Calculated properties

r²SCAN run on Cu (space group Fm-3m, No. 225), Cd_Cu at the (111) intrinsic stacking fault (remark: this method missed its lab check) finished: change in fault energy per 1% of sites, estimated for a dilute random solid solution = -2.0 mJ/m²
r²SCAN run on Pt (space group Fm-3m, No. 225), La_Pt at the (111) intrinsic stacking fault (remark: this method missed its lab check) finished: change in fault energy per 1% of sites, estimated for a dilute random solid solution = -31.5 mJ/m²
r²SCAN run on Ir (space group Fm-3m, No. 225), Hf replacing Ir at the coherent twin interface with (111) twin plane (remark: this method missed its lab check; the reference site may not be converged) finished: change in fault energy per 1% of sites, estimated for a dilute random solid solution = -10.4 mJ/m²
r²SCAN run on Rh (space group Fm-3m), La on Rh's site at the coherent twin boundary on (111) (remark: this method missed its lab check) finished: change in fault energy per 1% of sites, estimated for a dilute random solid solution = -8.6 mJ/m²
r²SCAN run on Ti (space group P63/mmc, No. 194), Cu solute atom at an Ti lattice site near the I2 SF on (0001) (remark: this method missed its lab check; this method probably overstates the magnetism) finished: change in fault energy per 1% of sites, estimated for a dilute random solid solution = -14.6 mJ/m²
r²SCAN run on Ru (space group P63/mmc, No. 194), Pb solute atom at an Ru lattice site near the I1 SF on (0001) (remark: this method missed its lab check; the reference site may not be converged) finished: change in fault energy per 1% of sites, estimated for a dilute random solid solution = -29.2 mJ/m²
r²SCAN run on Ag (space group Fm-3m, No. 225), Rh_Ag at the (111) intrinsic stacking fault (remark: this method missed its lab check) finished: change in fault energy per 1% of sites, estimated for a dilute random solid solution = 2.1 mJ/m²
r2SCAN (VASP) run on Al (space group Fm-3m, No. 225), Au replacing Al at the coherent twin interface with (111) twin plane (remark: this method missed its lab check) finished: change in fault energy per 1% of sites, estimated for a dilute random solid solution = 1.7 mJ/m²